Computed values

Within r2SCAN meta-GGA, TiZr4N5 in I4/m, #87 is found to have a mass density of 6.91 g/cm³, an energy relative to competing phases of 49 meV atom⁻¹, an E_coh of 7.04 eV/atom and a N(E_F) of 0.37 per eV per atom. a cubic Ca(100)/cubic TiN(100) stack, lattice match 2 was studied in r2SCAN+rVV10, where its interface separation energy equals 1.08 J/m^2, its minimum interfacial distance equals 2.47 Å and its work function difference (Ca minus TiN) equals 0.00133 eV.